DFT results

formula & system & theory & remark & lowest eigenvalue of the elastic dipole tensor in charge state 0 (positive for lattice expansion) [eV] & middle principal value of the elastic dipole tensor P$_{ij}$ at q = 0 (positive = expands the crystal) [eV] & largest eigenvalue of the defect force-dipole tensor at charge 0 (positive when the defect expands the lattice) [eV] \\
\hline
4H-carborundum & interstitial N ($\mathrm{N_{i}}$), lowest-energy state along the hop path & r2SCAN & a rival form or path lies close; the supercell may bias an open shell's anisotropy; not checked against measurements & 8.5 & 8.8 & 31.6 \\